r2SCAN+D3(BJ) gives the neutral v_Rb defect in monoclinic Rb₂OsF₂Cl₄ [C2/m] (36-atom simulation cell, with respect to the elemental phases) an E_f of 4.30 eV. HSE06 predicts that a (0 0 1)-oriented surface of celestine (strontium sulfate) (10.3 Å thick film) has an average distance from each atom to its closest neighbor of 1.646 Å, a slab thickness d between the centres of the outermost atoms of 9.742 Å and a minimum interatomic distance of 1.441 Å. PET-OMat-S (machine-learned potential) predicts that the (001) surface of WCr [Imma] (17.0 Å film) has a specific surface energy of 3.13 J/m2. HSE06 gives a (112̄0)-oriented surface of trigonal Sr₂CN₂F₂ [P3̄m1] (10.0 Å thick film) a specific surface energy of 0.56 J/m2. r2SCAN gives a (101̄0)-cut slab of WTi₂O₆ (thickness: approx. 13 Å, indexing: ordered cell, substitution: V for outermost Ti) a work function of 3.25 eV. r2SCAN predicts that a (1 0 0)-oriented surface of tetragonal plutonium oxychloride [P4/nmm] (5.9 Å thick film) (remark: doubtful: it includes the strain energy of another functional's geometry) has a specific surface energy of 0.85 J/m2. HSEsol predicts that a (0 1 0)-oriented surface of triclinic CsLiCdO₂ [P1̄] (5.6 Å thick film) has a calculated minimum vertical band gap of 2.634 eV. PBEsol predicts that tetragonal RhCo₂Pt [P4/mmm] has an average DOS within approximately ±0.4 eV of the Fermi level of 1.383 states/eV per atom, a spin polarization around the Fermi energy of -23.48 % and a largest local magnetic moment (spin contribution) of 1.793 μB. mBEEF predicts that Hf substituting for Y in YRhZn4 [F-43m] (1 in 4) (remark: doubtful) has a total spin magnetic moment of the cell of 0.332 μB and a largest local magnetic moment (spin contribution) of 0.054 μB. PBEsol gives a (100)-cut slab of Mg₂ScSn₃ (approximately 9 Å in thickness, {110}-oriented with respect to the parent tetragonal axes) a work function of 3.90 eV. PBEsol predicts that the neutral Mo_Ta defect in tetragonal Ta₂NbMo₃ [P4/mmm] (24-atom simulation cell, with respect to the elemental phases) has an E_f of 0.20 eV. HSE06 predicts that a (112̄0)-oriented surface of trigonal Mg₂HgZnTe₄ [P3m1] (11.2 Å thick film) has an ionization energy of 5.82 eV. r2SCAN predicts that tetragonal BaZnGe₃ [I4mm] has an a-axis length of 4.738 Å, a c-axis lattice parameter of 10.05 Å, a density ρ of 6.193 g cm⁻³, an average distance from each atom to its closest neighbor of 2.783 Å and a minimum interatomic distance of 2.593 Å. r2SCAN gives a (112̄0)-oriented surface of rhombohedral YCo₂Zn [R3m] (4.0 Å thick film) (remark: doubtful) a work function of 4.17 eV. HSE06 predicts that the (11-20) surface of CaGeSeO6 [P312] (9.8 Å film) has a specific surface energy of 1.00 J/m2. SCAN+rVV10 predicts that a neutral Ca vacancy in 6R-CaSi2 [R-3m] (24-atom cell, Si-rich) (remark: doubtful: it includes the strain energy of another functional's geometry) has an E_f of 1.51 eV. r2SCAN-L predicts that a (1 0 0)-oriented surface of orthorhombic Na₂PtSe₂ [Cmc2₁] (7.4 Å thick film) has an ionization energy of 4.01 eV. r2SCAN gives a (001)-cut slab of ScNiAl₂ (around 13 Å in thickness) (remark: doubtful: the average over energy may be far from the value at the Fermi level itself, and can even change the other way) an average DOS within approximately ±0.2 eV of the Fermi level of 0.474 states/eV per atom. EAM (force field) predicts that a (1 0 0)-oriented surface of monoclinic CoPdNi [C2/m] (10.6 Å thick film) has a specific surface energy of 1.67 J/m2. mBJ predicts that Mg substituting for Hf in HfO2 [Pca21] (1 in 8) has a total spin magnetic moment of the cell of 2 μB and a largest local magnetic moment (spin contribution) of 0.755 μB. HSE06 gives rhombohedral CaMgSn₂O₆ [R3] a calculated VBM–CBM gap of 4.51 eV. HSEsol gives tetragonal PdAu₄Ag₄ [I4/mmm] an average DOS within approximately ±0.2 eV of the Fermi level of 0.207 states/eV per atom. PBEsol gives Ti6NbVCo8 [I4/mmm] a density ρ of 7.360 g cm⁻³, an average distance from each atom to its closest neighbor of 2.532 Å, an a-axis length of 4.167 Å, a c-axis lattice parameter of 23.46 Å, a mean V–neighbor distance (8 nearest neighbors) of 2.577 Å and a mean Nb–neighbor distance (8 nearest neighbors) of 2.577 Å. PBEsol predicts that Co5Cu2 [C2/m] has an a-axis length of 10.77 Å, a b lattice parameter of 2.463 Å, a c-axis lattice parameter of 6.073 Å, a density ρ of 9.389 g cm⁻³, an average distance from each atom to its closest neighbor of 2.419 Å and a conventional unit cell angle β of 112.1 °.